Computed values

Task: estimate the r2SCAN + harmonic transition-state theory result for an O vacancy near the interface of SiO2 on Si0.75Ge0.25(001) at the in-plane lattice constant of Si (5.7 Å into the amorphous SiO2 from interface 1, total charge 0, reaction: Si-Si + HCl → Si-Cl + H-Si) (remark: one path at one site in one model; an end point may not be fully relaxed; may include a change elsewhere in the stack; more than one step, with one saddle converged; only H's modes are counted; no tunnelling; not checked against measurements).
Answer: hydrogen-to-deuterium isotope effect on the backward reaction rate at 125 °C 2.6 and hydrogen-to-deuterium isotope effect on the backward reaction rate at 400 °C 1.9

Task: estimate the r2SCAN + harmonic transition-state theory result for a near-interface Ga dangling bond backed by three As, HfO2 on GaAs(110) (1.0 Å into the GaAs from interface 1, the upper (110) face of GaAs against HfO2, total charge +1, reaction: Ga-H → bare Ga + H in a nearby bond) (remark: one path at one site in one model; the bonds that change differ from those named; only H's modes are counted, with one too many at the saddle; no tunnelling; not checked against measurements).
Answer: hydrogen-to-deuterium isotope effect on the backward reaction rate at 125 °C 1.1 and hydrogen-to-deuterium isotope effect on the backward reaction rate at 400 °C 1.0

Task: estimate the r2SCAN + harmonic transition-state theory result for an N vacancy near the interface of pseudomorphic Al0.25Ga0.75N on GaN(0001) (6.0 Å into the Al0.25Ga0.75N from interface 1, the Ga face, (0001), of GaN against Al0.25Ga0.75N, total charge +1, reaction: the N vacancy + H2 → 2 H on its cations) (remark: one path at one site in one model; the H2 is bound to the site; only H's modes are counted; no tunnelling; not checked against measurements).
Answer: hydrogen-to-deuterium isotope effect on the backward reaction rate at 125 °C 1.8 and hydrogen-to-deuterium isotope effect on the backward reaction rate at 400 °C 1.5

Task: estimate the r2SCAN + harmonic transition-state theory result for a Si dangling bond (backed by two Si and one Ge, a model of the Pb1 centre) near the interface of SiO2 on Si0.5Ge0.5(001) coherently strained to Si (1.0 Å into the Si0.5Ge0.5 from interface 1, total charge -1, reaction: Si-H + H in a bond of the channel → bare Si + H2) (remark: one path at one site in one model; the bonds that change differ from those named; the products have a lower arrangement; only H's modes are counted; no tunnelling; the same calculation in HSE06 missed its lab check).
Answer: hydrogen-to-deuterium isotope effect on the backward reaction rate at 125 °C 3.4 and hydrogen-to-deuterium isotope effect on the backward reaction rate at 400 °C 2.5